Simulation summary

formula & space group & theory & wavenumber of the highest-lying longitudinal polar phonon [cm⁻¹] \\
\hline
Cd$_{5}$Te$_{4}$S & R3m & r2SCAN and r2SCAN+rVV10 & 281 \\